DFT results

| compound | system | theory | remark | result |
|---|---|---|---|---|
| W impurity in a Σ7 [1̄11](321) symmetric tilt boundary of BCC Mo | substitutional (Mo replaced), solute loading 1.08 atoms per nm² | r2SCAN + Landauer transport | this method missed its lab check on pure metals' clean boundaries; the solute hardly binds there; the solute's site lies off the boundary plane; may not be converged | increase in resistance-area product over the clean boundary 0.013 fΩ m²; ASR (area-specific resistance) 0.779 fΩ m²; ⟨R⟩, average electron reflection probability 48.1 %; area-normalised Landauer conductance, G/A 0.6179 ×10¹⁵ S/m² |
| interstitial O at the asymmetric 53-degree grain boundary (12 -10 -2 3)/(-4 -6 10 13) in hcp Ru | rank 135 among 161 sites, lowest MLIP energy first, solute density 0.77 nm⁻² | LAK + Landauer transport | the same calculation in r2SCAN missed its lab check on pure metals' clean boundaries; may depend on the cell's size | increase in resistance-area product over the clean boundary 0.067 fΩ m²; ASR (area-specific resistance) 0.862 fΩ m²; average reflection probability of electrons arriving from the (12 -10 -2 3) grain 54.3 %; average reflection probability of electrons arriving from the (-4 -6 10 13) grain 61.2 %; area-normalised Landauer conductance, G/A 0.6704 ×10¹⁵ S/m² |